{"compound": "the reaction Mo(CH2CHCH2)Cp(CO)2* + O* → Mo(cyclo[CCHCHCHCH])(CH2CHCH2)(CO)2* + OH* on Mo(111)", "method": "RPBE//rev-vdW-DF2", "remark": "this method puts whole depositions too far uphill", "reaction energy (each species adsorbed separately) [eV]": -0.82}
{"compound": "the reaction CCHCCCH(C)O* → CCHCC* + CCHO* on Ru(10-15)", "method": "rev-vdW-DF2", "remark": "not checked against measurements", "reaction energy (each species adsorbed separately) [eV]": -1.11}
{"compound": "methylated a-SiO2 slab modeling SiOCH, bearing 2.8 Si-CH3 groups and 1.4 OH groups per nm²", "system": "reaction Ru(chd)(CO)3 → Ru(chd)(CO)2* + CO (Ru(chd)(CO)3 = tricarbonyl(1,3-cyclohexadiene)ruthenium) at a full inhibitor layer of acetic acid (bound by AcOH + OH* → C2H3O2* + H2O; 0.7 per nm²), cell footprint 1.45 nm²", "method": "optB88-vdW//r²SCAN+rVV10", "remark": "not checked against measurements; one patch of a glass that a learned potential made; the slab may have a lower form", "reaction energy (from the separated reactants to the adsorbed products) [eV]": 0.44, "reaction energy (from the separated reactants to the separated products) [eV]": 0.76}
{"compound": "reaction Rh(EtCp)(cod)* + O* → Rh(cod)* + cyclo[C(CH2CH3)(O)CHCHCHCH]* on Rh(111)", "system": "cod: 1,5-cyclooctadiene", "method": "RPBE//rev-vdW-DF2", "remark": "this method puts whole depositions too far uphill", "reaction energy (each species adsorbed separately) [eV]": -0.63}